Simulation summary

PET-OMat-S (machine-learned potential) predicts that Al2AsSb [P3m1] (+4.5% uniaxial strain along [1-100], other dimensions held) (remark: without LO-TO splitting) has a highest phonon wavenumber at q = 0 (without LO–TO splitting) of 330 cm-1.
GFN1-xTB (tight binding) predicts that Ga₈As₇P [P3m1, #156] (biaxial ε∥ = -2.4%, (0001) plane) (remark: without LO-TO splitting) has a highest phonon wavenumber at q = 0 (without LO–TO splitting) of 327 cm-1.
optB88-vdW predicts that Sn₃HfS₇Se [Pm, #6] (remark: without LO-TO splitting) has a highest phonon wavenumber at q = 0 (without LO–TO splitting) of 330 cm-1.
CHGNet 0.3.0 (machine-learned potential) gives B2 AlCo [Pm-3m, #221] (biaxial ε∥ = -0.5%, (001) plane) (remark: without LO-TO splitting) a highest phonon wavenumber at q = 0 (without LO–TO splitting) of 224 cm-1.
DFT (PBEsol) gives a sheet of Sn2GeCdO4 (on the lattice of Sn2GeZnO4) (remark: without LO-TO splitting) a highest phonon wavenumber at q = 0 (without LO–TO splitting) of 543 cm-1.
PET-OMat-S (machine-learned potential) gives Ge₅SiN₈ [I-4, #82] (remark: without LO-TO splitting) a highest phonon wavenumber at q = 0 (without LO–TO splitting) of 841 cm-1.
PET-OMat-S (machine-learned potential) predicts that MgZnO2 [R-3m] (-0.75% biaxial strain in the (0001) plane) (remark: without LO-TO splitting) has a highest phonon wavenumber at q = 0 (without LO–TO splitting) of 530 cm-1.
r2SCAN+rVV10 predicts that TiS₂ [P-3m1, #164] (remark: without LO-TO splitting) has a highest phonon wavenumber at q = 0 (without LO–TO splitting) of 380 cm-1.
SevenNet-0+D3(BJ) (machine-learned potential) predicts that SbInSe₂Te [R3m, #160] (remark: without LO-TO splitting) has a highest phonon wavenumber at q = 0 (without LO–TO splitting) of 181 cm-1.
PET-OMat-S (machine-learned potential) predicts that WO₃ [Pm-3m, #221] (biaxial ε∥ = +1.6%, (001) plane) (remark: without LO-TO splitting) has a highest phonon wavenumber at q = 0 (without LO–TO splitting) of 637 cm-1.
DFT (PBEsol) predicts that Mg₂SSe [P-4m2, #115] (remark: without LO-TO splitting) has a highest phonon wavenumber at q = 0 (without LO–TO splitting) of 326 cm-1.
DFT (PBE) predicts that β-PtO₂ [Pnnm, #58] (ε_biax = +2.4% in the (001) plane, all other strains zero) (remark: without LO-TO splitting) has a highest phonon wavenumber at q = 0 (without LO–TO splitting) of 617 cm-1. Measurements on unstrained PtO2 (α, P-3m1) find a highest zone-centre phonon of 560 cm⁻¹ (Eg, highest of Raman-active modes only, Raman scattering).